r²SCAN+rVV10 predicts that a ferroelectric o-phase (Pca21) ZrO₂ (001) layer between two grounded Ti-terminated TiN (111) contacts (8 cation planes thick, rock-salt TiN strained to fit the film, abrupt single-domain model, polarization counted from cubic fluorite, with 1/2 O added and 1/2 H added for each outermost cation at its top interface, polarized away from the top interface, planes counted from the interface that the polarization points away from) (remark: not checked against measurements) has a Fermi-level density of states of cation layer 7 of 0.11 per eV per cation and a Fermi-level density of states of cation layer 8 of 0.34 per eV per cation.